DFT results

## TlIO4 [I4_1/a]
r2SCAN results
net moment: 0.0 μB per atom

## U3AsP3 [Cc]
r2SCAN results
net moment: 0.9 μB per atom

## Ba2PrNbO6 (barium praseodymium niobium oxide) [P2_1/c]
r2SCAN results
remark: 4f moments left out
net moment: 0.0 μB per atom

## CoOF [P212121]
r2SCAN+U results
net moment: 0.0 μB per atom

## NdScSi (neodymium scandium silicide) [I4/mmm]
PBE results
remark: 4f moments left out
net moment: 0.2 μB per atom

## LiFeCl3 (lithium iron chloride) [Fddd]
r2SCAN+rVV10 results
net moment: 0.0 μB per atom

## FeIr3 intermetallic [Pmm2]
r2SCAN results
net moment: 0.0 μB per atom

## Na2ZnSnS4 [I-4]
r2SCAN+rVV10 results
net moment: 0.0 μB per atom